Computed values

[transition-state theory on r2SCAN+rVV10 (no better than guessing on published processes)] bare Cu(111) versus methylated amorphous SiO2 (a model of SiOCH), with 2.8 Si-CH3 and 1.4 OH per nm², initial uptake of pentakis(dimethylamido)tantalum after the inhibitor bis(dimethylamino)dimethylsilane (100 Pa; a layer with a one-molecule gap in each cell wherever it stays, which leaves SiOCH with none), precursor at 10 Pa (remark: this method missed its lab check on sticking probabilities; first steps on ideal surfaces, not a film's selectivity; one patch of a glass that a learned potential made; the slab may have a lower form; this approach missed its lab check on selectivity; uptake on Cu(111) may be too high): log10 of the uptake rate on Cu(111) over that on SiOCH (150 °C) = 0.0, log10 of the uptake rate on Cu(111) over that on SiOCH (250 °C) = 0.0, log10 of the uptake rate on Cu(111) over that on SiOCH (350 °C) = -0.2